Computed values

We ran DFT-r2SCAN on the (010) facet of ZrVS4 in Pc, No. 7 (18.1 Å thin film) and found that its largest spin moment on one atom is 1.657 μB.
We ran DFT-r2SCAN on Sc4Pt3Sn in Pmm2, No. 25 and found that its volume is 19.8 Å³/atom.
We ran r²SCAN+D3(BJ)-ATM on NiAs-type NbS and found that its density of states within about 0.2 eV of the Fermi level is 0.643 states/eV per atom and its mean Fermi velocity is 5.612 10⁵ m/s.
When the (100) surface of V3Mo8 in C2/m (14.1 Å film) is calculated with DFT-r2SCAN, the density of states within about 0.2 eV of the Fermi level is 0.720 states/eV per atom.